Computed values

When the (010) surface of CdAs [Pbca] (7.8 Å film) is calculated with PBE+D3, the calculated smallest direct gap is 0.788 eV.
When a (100)-cut slab of ordered Hf₀.₅Ti₀.₅O₂ (with a thickness of about 12 Å, orientation given in the ordered crystal's own axes) is calculated with r2SCAN, the ionization energy is 7.53 eV.
When a sheet of WSeTe [P-3m1] (1 layer) is calculated with HSE06@PBE, the calculated band gap is 1.92 eV.
We ran r2SCAN on ordered Fe₆PtSi₀.₅Ge₀.₅ [I4/mmm] (remark: doubtful: it includes the strain energy of another functional's geometry) and found that its energy of mixing from Fe6PtGe and Fe6PtSi in the P4/mmm structure is 0.725 meV/atom.
When Sn substituting for Al in InAlSb2 [P3m1] (under -1.2% of biaxial strain in the (0001) plane, 1 in 9) is calculated with PBE+D3(BJ) (remark: doubtful: it includes the strain energy of another functional's geometry), the substitution energy is 0.68 eV.
When the B_Ge defect (site 1 of 3) in ordered Sn₀.₅Ge₁.₅SiN₄ [Pm] (1 out of 6) is calculated with optB86b-vdW, the calculated widest gap near the Fermi level is 2.319 eV and the calculated gap between filled and empty levels is 0.000 eV.
When the Co_Pt defect in Ir₆Pt [Immm] (doped with 25% cobalt) is calculated with r2SCAN (remark: doubtful), the net spin moment of the cell is 2.313 μB.
When ZrCoH₃(100) [Cmcm] (slab thickness = 7.1 Å) is calculated with PBE, the work function is 3.73 eV.
In the lab, NaN3 (R-3m) shows an electronic permittivity of 2.2 and a refractive index of 1.52 (along c). When monoclinic NaN₃ is calculated with PBEsol, the mean electronic relative permittivity is 2.373 and the long-wavelength refractive index (mean over directions) is 1.540.
We ran SevenNet-0+D3(BJ) (machine-learned potential) on Sr2SnTiO6 [Fm-3m] and found that its volume is 12.8 Å³/atom.
When ordered Ga₀.₅Al₀.₅As(112̄0) [P3m1] (slab thickness = 10.0 Å) is calculated with PBEsol, the electron affinity is 4.04 eV.
When the neutral Al_Nb defect in AlNbCo₆ [P4/mmm] (32-atom simulation cell, with respect to the elemental phases) is calculated with SevenNet-l3i5 (machine-learned potential), the defect formation energy is 0.14 eV.